Simulation summary

the sodium bismuth tantalum oxide NaBi2TaO6 (No. 146) (-1.5% biaxial strain in the (10-10) plane) was studied in DFT (r2SCAN), where its length of lattice vector c equals 14.42 Å, its mass per unit volume equals 8.440 g/cm^3, its mean nearest-neighbor separation equals 2.077 Å, its shortest O–neighbor distance in the first coordination shell equals 1.915 Å, its distance from oxygen to the furthest atom in its first coordination sphere equals 2.436 Å and its strain component in the direction normal to (10-10) equals 1.621 %.
the aluminum scandium indium nitride AlScIn2N4 (No. 166) was studied in DFT-PBEsol, where its static dielectric constant ε_0 equals 38.
the magnesium tantalum nitride Mg2TaN3 (No. 15) was studied in hybrid DFT (HSE06), where its calculated bandgap energy equals 2.7 eV.
Within DFT-PBEsol, the Sc-Pt-Cu compound ScPt2Cu (No. 139) is found to have a cell volume per atom of 15 Å³ per atom.
AgAl2C2Cl8CuO2 (No. 1) (-0.75% uniaxial strain along [010]) was studied in rVV10, where its cell volume per atom equals 23 Å³ per atom.
Within rVV10, Cd4Sb3AsBr4 (Cm) (remark: doubtful: the cell and its end members may not have kept one structure) is found to have a mixing enthalpy with respect to P21/m CdSbBr and P21/m CdAsBr of 1.489 meV per atom.
As2Ga7Sb5 (No. 160) (at 4 GPa) was studied in DFT-PBEsol (remark: without LO-TO splitting), where its top zone-centre optical mode equals 269 cm⁻¹.
the Ba-Sr-Zn compound BaSr2Zn (No. 99) was studied in hybrid DFT (HSE06), where its calculated bandgap energy equals 0.0 eV.
Within DFT-PBEsol, the Ca-Cu-Zn compound CaCuZn (No. 74) is found to have a resistivity ρ at 300 K of 15 μΩ·cm.
Within MACE-MPA-0+D3(BJ) (machine-learned potential), K2SiAs2 (Ibam) is found to have a ΔH_f of -0.5 eV per atom.
COV2 (No. 141) (on the lattice of Ti2CO) was studied in DFT (r2SCAN), where its calculated bandgap energy equals 0.0 eV.
Within DFT-PBEsol, the calcium titanium nitride CaTiN2 (No. 129) (on the lattice of CaHfN2) (remark: doubtful: two programs disagree under PBEsol) is found to have a mean electronic dielectric constant ε_∞ of 9.256 and a long-wavelength refractive index n_∞ averaged over polarisation directions of 3.042.
Within hybrid DFT (HSE06), the calcium manganese arsenide CaMn2As2 (No. 164) (remark: not the ground state) is found to have a maximum local spin moment of 4.587 μB.
Within PBEsol+SOC, the sodium lanthanum vanadium oxide NaLaVO4 (No. 129) (remark: not the ground state) is found to have a density of states within about 0.4 eV of the Fermi energy of 0.429 states/eV per atom, a maximum local spin moment of 0.740 μB and a magnitude of the largest atomic orbital magnetic moment of 0.041 μB.
TiVSi2 (Pmc21) was studied in DFT-PBEsol, where its ΔH_f equals -0.6 eV per atom.
Within DFT (r2SCAN), SrIrRh (Imma) is found to have a cell volume per atom of 19 Å³ per atom.